Relaxed structures from a DFT study of the etch step (*O)3Si(OH) + HF(g) + H2O(g) → (*O)3SiF + H2O(g) + H2O(g) (HF replacing OH, with H2O as the proton's relay) on amorphous SiO2 with 2.1 OSiMe3 and 2.1 OH per nm²

They can include metastable forms, forms that only their symmetry keeps from distorting, and reference structures, such as a clean host or a free molecule. Many lattices were held, and may come from another functional. Learned potentials proposed many of the starting structures, and made any amorphous part.

A slab (9 C, 1 F, 39 H, 61 O and 32 Si atoms), relaxed in r2SCAN+rVV10 with the first 34 atoms held:
142
Lattice="12.0481 0 0 -0.1842 12.0409 0 0 0 27.5" pbc="T T F"
H 6.495 8.504 6
H 1.397 2.37 6.221
H 5.891 4.253 6.189
H 11.44 11.547 6.235
O 0.269 11.591 6.618
O 0.771 2.226 6.933
O 8.161 3.645 7.092
H 10.633 4.226 7.212
Si 6.606 3.958 7.436
Si 6.571 8.685 7.449
Si 0.771 0.764 7.654
O 7.192 10.182 7.743
H 2.94 4.14 7.884
Si 9.444 3.98 8.027
O 5.941 2.668 8.148
O 7.549 7.546 8.092
O 5.076 8.57 8.086
O 2.237 0.405 8.21
O 6.488 5.182 8.481
O 9.145 0.083 8.704
O 11.695 0.874 8.784
O 9.067 5.368 8.81
O 3.884 10.753 8.875
O 9.703 2.679 8.951
Si 7.654 6.183 8.968
Si 7.948 10.878 9
Si 3.326 0.06 9.347
Si 10.2 1.178 9.301
Si 4.285 9.267 9.312
O 8.806 9.659 9.647
O 2.968 8.441 9.835
O 6.863 11.426 10.101
O 5.329 9.28 10.562
O 2.308 11.819 10.685
Si 3.015 4.292 9.329
O 3.009 5.889 9.447
O 4.473 1.162 9.662
Si 5.363 2.515 9.665
O 4.388 3.75 9.991
O 1.813 3.578 10.153
O 7.319 6.438 10.528
Si 2.85 7.013 10.565
O 6.541 2.61 10.79
O 10.34 1.095 10.908
Si 9.199 9.481 11.217
O 1.405 6.773 11.266
O 10.661 10.053 11.522
O 11.747 3.256 11.562
O 4.146 7.011 11.559
Si 1.317 3.306 11.677
O 9.012 7.97 11.719
Si 7.09 11.489 11.701
O 9.043 3.171 11.782
Si 10.459 2.359 11.933
Si 4.966 8.385 11.904
Si 7.607 2.437 11.999
Si 7.668 7.081 11.962
Si 2.019 0.281 12.144
O 7.939 0.854 12.084
O 8.157 10.35 12.114
O 1.981 1.915 12.229
O 0.334 11.816 12.409
O 6.415 7.995 12.498
O 1.725 4.571 12.637
Si 1.177 6.111 12.741
O 5.837 11.282 12.699
O 3.961 9.224 12.844
Si 11.394 10.628 12.847
O 7.961 6.015 13.121
O 2.787 11.602 13.247
O 11.719 6.098 13.345
O 10.714 1.849 13.435
O 0.179 9.359 13.4
O 7.079 2.794 13.49
O 1.951 7.2 13.684
Si 3.366 10.247 13.947
O 10.325 11.296 13.902
H 7.858 10.185 14.054
Si 5.939 11.247 14.349
Si 1.139 8.458 14.36
Si 10.281 0.764 14.545
Si 8.293 6.306 14.706
Si 7.302 1.894 14.841
H 4.71 4.362 14.764
O 9.729 7.074 14.765
O 7.219 10.315 14.777
O 6.207 0.711 14.886
O 8.736 1.128 14.921
H 4.095 2.705 14.904
Si 11.237 6.511 14.87
O 2.264 9.497 14.872
O 4.577 10.638 14.926
H 7.017 8.138 15.179
H 1.948 0.347 15.267
O 7.141 7.206 15.398
O 0.143 7.741 15.409
C 4.327 3.615 15.468
O 8.51 4.938 15.497
H 7.833 4.283 15.738
O 11.113 0.896 15.901
H 3.386 4.002 15.872
O 11.41 5.266 15.855
O 7.015 2.842 16.112
H 11.421 9.996 16.073
C 1.849 0.607 16.323
H 2.055 1.679 16.412
H 8.197 10.88 16.371
Si 5.544 3.297 16.842
H 2.628 0.068 16.87
Si 0.154 0.202 16.961
C 11.668 10.424 17.046
H 8.756 0.128 17.109
H 6.202 5.683 17.145
H 10.255 2.847 17.274
O 8.325 11.248 17.264
H 4.912 0.974 17.437
H 0.477 9.872 17.443
H 1.376 3.745 17.517
Si 11.331 5.068 17.51
F 5.847 10.877 17.647
H 6.787 11.061 17.648
H 10.809 10.236 17.697
H 9.102 4.087 17.782
C 5.919 4.845 17.789
H 1.703 5.46 17.796
C 10.121 3.72 17.917
H 9.78 6.949 17.927
C 5.013 1.926 17.963
C 1.019 4.639 18.037
H 11.458 7.489 18.076
C 10.774 6.664 18.29
H 4.048 2.166 18.423
H 5.032 5.15 18.355
H 6.726 4.681 18.511
C 11.954 0.924 18.653
H 0.183 1.977 18.718
H 5.735 1.776 18.772
H 10.918 0.82 18.991
H 10.236 3.4 18.957
H 1.086 4.451 19.113
H 0.534 0.368 19.358
H 10.705 6.556 19.377

A slab (9 C, 1 F, 39 H, 61 O and 32 Si atoms), relaxed in r2SCAN+rVV10 with the first 34 atoms held:
142
Lattice="12.0481 0 0 -0.1842 12.0409 0 0 0 27.5" pbc="T T F"
H 6.495 8.504 6
H 1.397 2.37 6.221
H 5.891 4.253 6.189
H 11.44 11.547 6.235
O 0.269 11.591 6.618
O 0.771 2.226 6.933
O 8.161 3.645 7.092
H 10.633 4.226 7.212
Si 6.606 3.958 7.436
Si 6.571 8.685 7.449
Si 0.771 0.764 7.654
O 7.192 10.182 7.743
H 2.94 4.14 7.884
Si 9.444 3.98 8.027
O 5.941 2.668 8.148
O 7.549 7.546 8.092
O 5.076 8.57 8.086
O 2.237 0.405 8.21
O 6.488 5.182 8.481
O 9.145 0.083 8.704
O 11.695 0.874 8.784
O 9.067 5.368 8.81
O 3.884 10.753 8.875
O 9.703 2.679 8.951
Si 7.654 6.183 8.968
Si 7.948 10.878 9
Si 3.326 0.06 9.347
Si 10.2 1.178 9.301
Si 4.285 9.267 9.312
O 8.806 9.659 9.647
O 2.968 8.441 9.835
O 6.863 11.426 10.101
O 5.329 9.28 10.562
O 2.308 11.819 10.685
Si 2.998 4.299 9.328
O 2.992 5.896 9.449
O 4.471 1.167 9.665
Si 5.354 2.527 9.659
O 4.368 3.752 9.985
O 1.794 3.598 10.162
O 7.33 6.458 10.524
Si 2.859 7.017 10.573
O 6.544 2.677 10.756
O 10.349 1.077 10.908
Si 9.23 9.502 11.201
O 1.425 6.785 11.299
O 10.7 10.069 11.478
O 11.764 3.228 11.609
O 4.168 7.011 11.551
O 9.074 3.176 11.715
Si 1.331 3.308 11.693
O 9.025 8.001 11.735
Si 7.047 11.493 11.73
Si 10.46 2.34 11.933
Si 4.98 8.39 11.905
O 7.874 0.892 12.04
Si 7.618 2.483 11.95
Si 7.695 7.086 11.955
Si 2.051 0.296 12.149
O 8.21 10.399 12.089
O 2.028 1.93 12.231
O 0.356 11.854 12.423
O 6.427 7.975 12.513
O 1.728 4.573 12.659
Si 1.191 6.115 12.767
O 3.957 9.206 12.84
Si 11.431 10.637 12.808
O 5.924 11.162 12.824
O 8.012 5.993 13.08
O 2.827 11.62 13.242
O 0.238 9.364 13.315
O 10.655 1.82 13.446
O 7.162 2.927 13.439
O 11.729 6.118 13.367
H 7.751 9.97 13.59
O 1.964 7.189 13.728
Si 3.419 10.268 13.934
O 10.353 11.25 13.891
Si 1.166 8.493 14.33
Si 10.176 0.706 14.51
O 6.032 0.87 14.546
O 7.309 10.036 14.477
Si 6.023 11.277 14.615
Si 7.241 1.902 14.713
Si 8.331 6.192 14.676
O 8.599 0.986 14.777
O 9.715 7.054 14.791
O 2.279 9.534 14.848
H 4.13 2.881 14.894
H 4.78 4.53 14.932
Si 11.251 6.566 14.882
H 6.648 7.658 14.878
O 4.593 10.597 14.959
H 1.887 0.576 15.126
H 7.978 9.955 15.262
O 8.649 4.819 15.424
O 7.104 6.98 15.387
O 0.109 7.852 15.376
C 4.387 3.717 15.552
H 7.976 4.166 15.695
H 1.526 2.174 15.778
O 10.897 0.838 15.934
O 11.502 5.371 15.915
C 1.666 1.121 16.047
O 7.057 2.796 16.05
H 3.461 4.074 16.015
H 11.822 10.123 16.128
F 6.549 11.331 16.204
H 9.772 10.092 16.368
O 8.825 9.941 16.486
H 2.553 1.048 16.682
Si 5.627 3.221 16.849
Si 0.155 0.452 16.884
H 8.459 10.726 16.918
C 0.008 10.638 17.063
H 4.914 0.878 17.215
H 10.165 3.114 17.41
H 6.441 5.506 17.369
H 1.001 10.288 17.363
H 1.426 3.806 17.6
Si 11.443 5.24 17.572
C 5.082 1.754 17.847
H 1.826 5.509 17.841
H 11.352 10.294 17.83
H 9.15 4.465 17.903
C 6.066 4.653 17.943
H 10.073 7.283 17.908
C 10.132 4.009 18.037
C 1.107 4.725 18.1
H 11.796 7.644 18.094
C 11.022 6.902 18.305
H 4.157 1.978 18.39
H 5.178 4.99 18.489
C 11.964 1.159 18.584
H 5.844 1.485 18.584
H 0.071 2.236 18.637
H 6.822 4.372 18.683
H 10.959 0.945 18.96
H 10.228 3.702 19.084
H 1.168 4.559 19.18
H 0.63 0.683 19.265
H 10.913 6.824 19.392

A slab (9 C, 1 F, 39 H, 61 O and 32 Si atoms), relaxed in r2SCAN+rVV10 with the first 34 atoms held:
142
Lattice="12.0481 0 0 -0.1842 12.0409 0 0 0 27.5" pbc="T T F"
H 6.495 8.504 6
H 1.397 2.37 6.221
H 5.891 4.253 6.189
H 11.44 11.547 6.235
O 0.269 11.591 6.618
O 0.771 2.226 6.933
O 8.161 3.645 7.092
H 10.633 4.226 7.212
Si 6.606 3.958 7.436
Si 6.571 8.685 7.449
Si 0.771 0.764 7.654
O 7.192 10.182 7.743
H 2.94 4.14 7.884
Si 9.444 3.98 8.027
O 5.941 2.668 8.148
O 7.549 7.546 8.092
O 5.076 8.57 8.086
O 2.237 0.405 8.21
O 6.488 5.182 8.481
O 9.145 0.083 8.704
O 11.695 0.874 8.784
O 9.067 5.368 8.81
O 3.884 10.753 8.875
O 9.703 2.679 8.951
Si 7.654 6.183 8.968
Si 7.948 10.878 9
Si 3.326 0.06 9.347
Si 10.2 1.178 9.301
Si 4.285 9.267 9.312
O 8.806 9.659 9.647
O 2.968 8.441 9.835
O 6.863 11.426 10.101
O 5.329 9.28 10.562
O 2.308 11.819 10.685
Si 3 4.3 9.327
O 2.995 5.897 9.448
O 4.47 1.167 9.664
Si 5.354 2.527 9.659
O 4.368 3.753 9.985
O 1.794 3.599 10.157
O 7.334 6.459 10.525
Si 2.858 7.018 10.573
O 6.544 2.68 10.753
O 10.349 1.081 10.908
Si 9.226 9.512 11.204
O 1.419 6.783 11.292
O 10.694 10.081 11.488
O 11.76 3.238 11.593
O 4.164 7.012 11.554
O 9.07 3.183 11.711
Si 1.327 3.308 11.685
O 9.026 8.008 11.74
Si 7.039 11.499 11.734
Si 10.458 2.35 11.927
Si 7.615 2.486 11.95
Si 4.98 8.391 11.906
O 7.874 0.896 12.036
Si 7.7 7.089 11.952
Si 2.051 0.296 12.147
O 8.201 10.401 12.088
O 2.023 1.93 12.224
O 0.358 11.852 12.426
O 6.426 7.962 12.518
O 1.727 4.573 12.654
Si 1.187 6.113 12.76
O 3.964 9.206 12.846
Si 11.419 10.651 12.821
O 5.918 11.172 12.829
O 8.038 5.992 13.074
O 2.829 11.621 13.237
O 0.205 9.366 13.342
O 10.662 1.841 13.44
O 7.154 2.938 13.434
O 11.725 6.103 13.371
H 7.725 9.98 13.595
O 1.95 7.194 13.72
Si 3.423 10.274 13.936
O 10.348 11.279 13.899
Si 1.159 8.497 14.333
Si 10.177 0.739 14.516
O 6.025 0.885 14.543
O 7.299 10.057 14.486
Si 6.023 11.29 14.642
Si 7.234 1.915 14.713
Si 8.338 6.165 14.669
O 8.603 1.021 14.772
O 9.73 7.036 14.833
H 6.62 7.6 14.834
O 2.278 9.533 14.84
H 4.128 2.957 14.901
Si 11.278 6.535 14.893
H 1.855 0.709 15.004
H 4.805 4.594 14.961
O 4.587 10.608 14.966
H 7.984 9.888 15.252
O 8.659 4.8 15.419
O 7.138 6.996 15.377
O 0.113 7.834 15.386
C 4.398 3.78 15.571
H 1.536 2.274 15.749
H 7.989 4.141 15.697
H 9.389 8.595 15.813
O 10.915 0.889 15.93
O 11.521 5.338 15.921
C 1.681 1.208 15.959
O 7.05 2.819 16.045
H 3.476 4.147 16.035
H 11.873 10.21 16.039
O 9.034 9.427 16.182
F 6.547 11.351 16.208
H 9.79 10.023 16.255
H 2.596 1.1 16.548
Si 0.206 0.509 16.836
Si 5.628 3.242 16.86
C 0.063 10.695 16.988
H 4.879 0.906 17.194
H 1.047 10.327 17.291
H 10.214 3.053 17.399
H 6.475 5.509 17.414
H 1.485 3.879 17.643
Si 11.435 5.214 17.583
H 11.389 10.349 17.738
C 5.06 1.771 17.836
H 9.164 4.377 17.898
H 1.797 5.599 17.891
H 9.945 7.172 17.94
C 10.158 3.943 18.03
C 6.093 4.651 17.975
H 11.648 7.653 18.038
C 1.112 4.781 18.138
C 10.936 6.864 18.294
H 4.139 2.005 18.381
H 5.213 4.989 18.533
C 0.058 1.197 18.554
H 5.818 1.477 18.569
H 0.152 2.281 18.601
H 6.849 4.347 18.704
H 11.158 0.916 19.02
H 10.256 3.631 19.075
H 0.867 0.768 19.157
H 1.165 4.616 19.219
H 10.878 6.804 19.386

A slab (9 C, 1 F, 39 H, 61 O and 32 Si atoms), relaxed in r2SCAN+rVV10 with the first 34 atoms held:
142
Lattice="12.0481 0 0 -0.1842 12.0409 0 0 0 27.5" pbc="T T F"
H 6.495 8.504 6
H 1.397 2.37 6.221
H 5.891 4.253 6.189
H 11.44 11.547 6.235
O 0.269 11.591 6.618
O 0.771 2.226 6.933
O 8.161 3.645 7.092
H 10.633 4.226 7.212
Si 6.606 3.958 7.436
Si 6.571 8.685 7.449
Si 0.771 0.764 7.654
O 7.192 10.182 7.743
H 2.94 4.14 7.884
Si 9.444 3.98 8.027
O 5.941 2.668 8.148
O 7.549 7.546 8.092
O 5.076 8.57 8.086
O 2.237 0.405 8.21
O 6.488 5.182 8.481
O 9.145 0.083 8.704
O 11.695 0.874 8.784
O 9.067 5.368 8.81
O 3.884 10.753 8.875
O 9.703 2.679 8.951
Si 7.654 6.183 8.968
Si 7.948 10.878 9
Si 3.326 0.06 9.347
Si 10.2 1.178 9.301
Si 4.285 9.267 9.312
O 8.806 9.659 9.647
O 2.968 8.441 9.835
O 6.863 11.426 10.101
O 5.329 9.28 10.562
O 2.308 11.819 10.685
Si 3.008 4.291 9.328
O 2.998 5.888 9.458
O 4.47 1.164 9.662
Si 5.36 2.518 9.662
O 4.378 3.749 9.989
O 1.801 3.577 10.146
O 7.31 6.468 10.515
Si 2.848 7.018 10.57
O 6.539 2.629 10.774
O 10.345 1.1 10.906
Si 9.175 9.492 11.229
O 1.405 6.785 11.282
O 10.642 10.06 11.536
O 11.743 3.268 11.57
O 4.136 7.021 11.572
O 9.043 3.182 11.75
Si 1.311 3.305 11.67
O 9.014 7.976 11.74
Si 7.097 11.511 11.703
Si 10.449 2.368 11.928
Si 4.989 8.377 11.909
Si 7.601 2.466 11.989
Si 7.686 7.065 11.961
Si 2.003 0.285 12.135
O 7.934 0.884 12.07
O 8.131 10.357 12.107
O 1.981 1.917 12.224
O 0.316 11.834 12.39
O 6.419 7.939 12.525
O 1.741 4.568 12.629
Si 1.193 6.102 12.745
O 5.813 11.356 12.688
Si 11.385 10.646 12.845
O 4.016 9.23 12.879
O 8.023 5.904 13.006
O 2.758 11.593 13.246
O 10.715 1.836 13.42
O 11.737 6.06 13.365
O 0.21 9.387 13.378
O 7.053 2.862 13.459
O 1.938 7.194 13.711
Si 3.368 10.257 13.944
O 10.347 11.291 13.94
Si 5.867 11.446 14.319
Si 1.134 8.475 14.351
Si 10.23 0.771 14.53
Si 8.511 5.698 14.54
O 9.205 4.227 14.599
O 6.116 0.899 14.85
O 8.673 1.102 14.825
Si 7.322 2.01 14.838
F 7.115 10.613 14.825
Si 11.291 6.464 14.891
O 9.705 6.812 14.859
O 2.289 9.481 14.879
O 4.562 10.726 14.929
H 2.079 0.623 15.349
H 4.195 3.161 15.263
H 9.864 4.096 15.292
O 0.082 7.787 15.38
H 4.852 4.797 15.459
O 7.322 5.864 15.589
H 8.979 9.895 15.68
H 6.922 6.746 15.828
H 9.347 8.416 15.801
O 11.024 0.971 15.903
O 11.579 5.266 15.928
H 1.683 2.203 16.015
C 4.499 3.914 15.999
H 5.819 8.728 15.954
H 11.859 10.242 15.982
O 7.159 2.876 16.166
C 1.776 1.141 16.264
O 8.973 9.159 16.304
O 6.44 8.174 16.438
H 7.293 8.671 16.438
H 3.609 4.194 16.571
Si 0.177 0.465 16.932
H 2.594 1.037 16.984
C -0.033 10.651 16.981
Si 5.836 3.258 17.114
H 4.95 0.934 17.266
H 10.194 3.023 17.401
H 0.902 10.24 17.372
H 9.112 4.408 17.579
Si 11.449 5.175 17.6
H 11.19 10.279 17.594
H 1.402 3.708 17.754
C 10.062 3.979 17.916
H 10.065 7.225 17.91
C 5.29 1.693 17.975
H 1.806 5.407 18.021
H 6.755 5.401 17.974
H 11.785 7.589 18.088
C 1.062 4.631 18.23
C 11.015 6.842 18.298
C 6.351 4.485 18.409
C 11.868 1.097 18.643
H 6.113 1.265 18.558
H 4.47 1.902 18.67
H 12.004 2.173 18.758
H 10.844 0.85 18.939
H 9.955 3.762 18.984
H 5.483 4.755 19.02
H 7.101 4.055 19.079
H 0.494 0.6 19.349
H 1.049 4.467 19.312
H 10.909 6.766 19.386

A slab (9 C, 1 F, 39 H, 61 O and 32 Si atoms), relaxed in r2SCAN+rVV10 with the first 34 atoms held:
142
Lattice="12.0481 0 0 -0.1842 12.0409 0 0 0 27.5" pbc="T T F"
H 6.495 8.504 6
H 1.397 2.37 6.221
H 5.891 4.253 6.189
H 11.44 11.547 6.235
O 0.269 11.591 6.618
O 0.771 2.226 6.933
O 8.161 3.645 7.092
H 10.633 4.226 7.212
Si 6.606 3.958 7.436
Si 6.571 8.685 7.449
Si 0.771 0.764 7.654
O 7.192 10.182 7.743
H 2.94 4.14 7.884
Si 9.444 3.98 8.027
O 5.941 2.668 8.148
O 7.549 7.546 8.092
O 5.076 8.57 8.086
O 2.237 0.405 8.21
O 6.488 5.182 8.481
O 9.145 0.083 8.704
O 11.695 0.874 8.784
O 9.067 5.368 8.81
O 3.884 10.753 8.875
O 9.703 2.679 8.951
Si 7.654 6.183 8.968
Si 7.948 10.878 9
Si 3.326 0.06 9.347
Si 10.2 1.178 9.301
Si 4.285 9.267 9.312
O 8.806 9.659 9.647
O 2.968 8.441 9.835
O 6.863 11.426 10.101
O 5.329 9.28 10.562
O 2.308 11.819 10.685
Si 3.011 4.297 9.329
O 3.025 5.894 9.445
O 4.474 1.161 9.662
Si 5.363 2.516 9.666
O 4.377 3.743 9.992
O 1.797 3.608 10.16
O 7.327 6.411 10.542
Si 2.854 7.016 10.564
O 6.535 2.631 10.796
O 10.326 1.079 10.908
Si 9.209 9.467 11.21
O 1.406 6.779 11.255
O 10.702 9.984 11.475
O 11.731 3.239 11.567
O 4.137 7.022 11.573
Si 1.297 3.315 11.677
O 9.009 7.953 11.713
Si 7.114 11.469 11.707
O 9.048 3.164 11.771
Si 10.45 2.334 11.94
Si 4.962 8.397 11.903
Si 7.605 2.446 12
Si 7.662 7.081 11.97
Si 1.997 0.296 12.131
O 7.903 0.862 12.091
O 8.2 10.362 12.089
O 1.979 1.929 12.219
O 0.307 11.835 12.341
O 6.408 8.001 12.484
O 1.675 4.581 12.651
Si 1.152 6.131 12.725
O 5.861 11.229 12.71
O 3.958 9.248 12.841
Si 11.412 10.611 12.784
O 7.926 6.063 13.196
O 11.679 6.196 13.288
O 0.274 9.392 13.342
O 2.734 11.618 13.266
O 10.695 1.816 13.443
O 7.129 2.837 13.504
O 1.948 7.181 13.695
O 10.328 11.24 13.826
Si 3.351 10.272 13.933
Si 1.158 8.468 14.34
Si 5.934 11.295 14.348
Si 10.253 0.674 14.504
O 6.146 0.785 14.825
Si 7.329 1.884 14.824
Si 8.219 6.501 14.753
Si 11.228 6.57 14.833
O 9.721 7.114 14.801
O 8.712 1.042 14.869
H 7.295 8.573 14.874
O 2.307 9.467 14.887
O 7.189 10.412 14.872
O 4.549 10.687 14.929
O 7.199 7.675 15.25
O 0.119 7.808 15.384
H 4.425 4.158 15.574
H 7.759 4.413 15.691
O 11.126 0.752 15.844
O 8.12 5.307 15.804
O 11.442 5.287 15.752
H 7.344 10.534 15.836
O 7.149 2.826 16.116
H 10.542 9.728 16.116
H 1.932 3.702 16.234
H 5.435 5.391 16.346
H 0.584 2.564 16.356
H 1.438 11.095 16.38
C 4.865 4.476 16.525
H 6.005 8.145 16.49
H 4.763 9.073 16.531
H 4.347 1.31 16.75
C 1.11 3.369 16.876
O 5.456 8.698 17.092
C 10.376 10.241 17.066
H 4.043 4.723 17.205
Si -0.036 4.787 17.229
H 9.3 10.378 17.203
Si 11.274 11.863 17.191
H 1.771 0.552 17.304
Si 5.942 3.146 17.255
C 1.068 11.631 17.256
H 1.76 6.486 17.446
H 6.305 9.811 17.417
F 6.927 10.598 17.488
C 4.972 1.6 17.598
H 9.936 3.543 17.72
H 5.623 0.754 17.84
H 1.549 2.96 17.792
H 10.716 9.567 17.861
C 0.896 6.179 18.044
H 1.356 11.051 18.139
C 10.517 4.32 18.225
H 0.267 7.061 18.193
H 9.865 5.193 18.334
H 4.314 1.77 18.458
H 7.415 4.642 18.54
H 9.809 0.999 18.616
C 10.872 0.751 18.689
H 11.427 1.682 18.828
C 6.829 3.748 18.766
H 1.266 5.862 19.025
H 7.511 2.989 19.162
H 10.769 3.961 19.226
H 11.008 0.141 19.588
H 6.115 4.002 19.556

A slab (9 C, 1 F, 39 H, 61 O and 32 Si atoms), relaxed in r2SCAN+rVV10 with the first 34 atoms held:
142
Lattice="12.0481 0 0 -0.1842 12.0409 0 0 0 27.5" pbc="T T F"
H 6.495 8.504 6
H 1.397 2.37 6.221
H 5.891 4.253 6.189
H 11.44 11.547 6.235
O 0.269 11.591 6.618
O 0.771 2.226 6.933
O 8.161 3.645 7.092
H 10.633 4.226 7.212
Si 6.606 3.958 7.436
Si 6.571 8.685 7.449
Si 0.771 0.764 7.654
O 7.192 10.182 7.743
H 2.94 4.14 7.884
Si 9.444 3.98 8.027
O 5.941 2.668 8.148
O 7.549 7.546 8.092
O 5.076 8.57 8.086
O 2.237 0.405 8.21
O 6.488 5.182 8.481
O 9.145 0.083 8.704
O 11.695 0.874 8.784
O 9.067 5.368 8.81
O 3.884 10.753 8.875
O 9.703 2.679 8.951
Si 7.654 6.183 8.968
Si 7.948 10.878 9
Si 3.326 0.06 9.347
Si 10.2 1.178 9.301
Si 4.285 9.267 9.312
O 8.806 9.659 9.647
O 2.968 8.441 9.835
O 6.863 11.426 10.101
O 5.329 9.28 10.562
O 2.308 11.819 10.685
Si 3.012 4.295 9.33
O 3.012 5.892 9.444
O 4.473 1.163 9.661
Si 5.365 2.516 9.669
O 4.383 3.748 9.99
O 1.805 3.598 10.163
O 7.332 6.422 10.54
Si 2.853 7.015 10.564
O 6.534 2.623 10.805
O 10.333 1.085 10.908
Si 9.205 9.474 11.212
O 1.41 6.783 11.267
O 10.692 10.008 11.474
O 11.737 3.245 11.568
O 4.145 7.012 11.561
Si 1.304 3.313 11.683
O 9.009 7.966 11.726
Si 7.099 11.479 11.698
O 9.046 3.163 11.788
Si 10.455 2.341 11.941
Si 4.963 8.388 11.9
Si 7.605 2.438 12.013
Si 7.666 7.08 11.975
Si 2.017 0.291 12.143
O 7.921 0.855 12.086
O 8.184 10.364 12.096
O 1.982 1.925 12.226
O 0.328 11.825 12.378
O 6.408 7.995 12.492
O 1.686 4.581 12.652
Si 1.161 6.131 12.739
O 5.832 11.261 12.68
O 3.946 9.234 12.827
Si 11.411 10.609 12.791
O 7.944 6.049 13.18
O 11.692 6.185 13.311
O 0.246 9.374 13.344
O 2.776 11.621 13.269
O 10.715 1.819 13.442
O 7.118 2.8 13.52
O 1.95 7.189 13.706
O 10.298 11.238 13.818
Si 3.368 10.258 13.934
Si 1.153 8.474 14.348
Si 5.959 11.24 14.325
H 8.058 10.443 14.405
Si 10.274 0.688 14.507
O 6.183 0.713 14.832
Si 7.326 1.848 14.844
Si 8.252 6.415 14.755
O 9.729 7.091 14.817
O 7.183 10.269 14.778
O 8.725 1.024 14.868
Si 11.245 6.561 14.858
O 2.291 9.492 14.88
O 4.6 10.605 14.921
H 7.183 8.398 14.954
O 7.176 7.498 15.33
O 0.119 7.819 15.399
H 4.552 4.391 15.565
H 7.749 4.342 15.705
O 8.309 5.135 15.701
O 11.16 0.731 15.835
O 11.498 5.291 15.784
O 7.106 2.781 16.13
H 10.397 9.677 16.144
H 4.158 1.494 16.516
H 0.546 2.566 16.526
H 1.938 3.659 16.523
H 5.617 5.486 16.462
C 4.971 4.607 16.554
H 4.982 9.225 16.638
H 1.223 10.851 16.696
H 6.211 8.315 16.786
H 8.991 10.539 16.828
C 10.048 10.291 16.978
C 1.043 3.366 17.082
Si 5.876 3.132 17.242
H 4.138 4.88 17.211
Si 11.058 11.834 17.226
Si 11.961 4.822 17.31
O 5.665 8.961 17.27
C 4.735 1.683 17.426
H 6.408 10.309 17.532
C 0.806 11.458 17.505
H 1.583 0.335 17.57
H 1.73 6.492 17.582
F 6.784 11.196 17.636
H 5.283 0.772 17.678
H 9.834 3.635 17.724
H 10.1 9.672 17.881
H 1.373 2.958 18.043
C 0.824 6.223 18.134
H 4.024 1.893 18.233
C 10.406 4.413 18.236
H 0.207 7.122 18.211
H 9.767 5.3 18.289
H 9.503 1.084 18.404
H 0.946 10.903 18.437
C 10.534 0.788 18.622
H 7.45 4.358 18.69
H 11.117 1.693 18.812
C 6.746 3.533 18.827
H 1.125 5.937 19.147
H 7.305 2.67 19.199
H 10.604 4.076 19.258
H 10.519 0.197 19.543
H 6.029 3.826 19.6
